formula	space group	system	method	mean interatomic distance between cobalt and its 7 nearest neighbouring atoms [Å]
orthorhombic FeCoNi₂B₄ (iron cobalt nickel boride)	Pmm2	1/1 superlattice	DFT-LDA	2.097